r2SCAN+rVV10 gives a freestanding (001)-oriented monoclinic HfO2 (P21/c) thin film with a thickness of 6 cation layers (2x1 cell, bare film, Al-doped at 2 Hf sites with 1 O vacancy, cell area 53 Å², dopants in the 2nd cation layer) (remark: this method missed its lab check) a segregation energy from the film's middle (negative if favorable) of -0.587 eV per Al.